Computed values

[r²SCAN] RbLi2InCl6 in R-3: formation energy = -1.87 eV/atom
[MACE-MPA-0+D3(BJ) (machine-learned potential)] Ba3SrO3 in R3m: VRH shear modulus G = 9.26 GPa, VRH Young's modulus = 24.93 GPa, highest zone-center phonon frequency of the computed cell = 335.4 cm⁻¹, Ba4O3–Sr4O3 mixing energy (P-43m endmembers as reference) = 0.869 meV per atom, VRH Poisson's ratio = 0.346, longitudinal sound speed in the polycrystalline material = 3.029 km s⁻¹
[r2SCAN+D3(BJ)] Al2PAsO8 in Cmmm: formation energy = -2.40 eV/atom
[HSE] CaTaO3 in Imma: atomic volume = 12.3 A^3/atom
[HSE] MoP in P6_3/mmc (remark: doubtful: it includes the strain energy of another functional's geometry): energy per atom referenced to the WC-type structure = 69.27 meV per atom
[HSE] GeSb2Se2Te2 in R-3m, -2% biaxial strain in the (10-10) plane: atomic volume = 26.3 A^3/atom
[DSH] K3HCl2 in P-3m1, on the lattice of Rb3HCl2: computed minimum direct band gap = 7.122 eV
[GGA-PBEsol] Ge2Sn4Se5Te in P3m1, -1.5% biaxial strain in the (11-20) plane: ΔE vs. the undeformed cell = 3.494 meV per atom, mean in-plane normal stress in the tension-positive convention = -1.540 GPa